| crystal | system | theory | remark | ε∞ (isotropic average) | zero-frequency electronic refractive index (directional average) |
|---|---|---|---|---|---|
| O3-sodium cobalt oxide | -4.5% strain along the [0001] axis, no transverse cell relaxation | PBEsol | doubtful | 8.229 | 2.869 |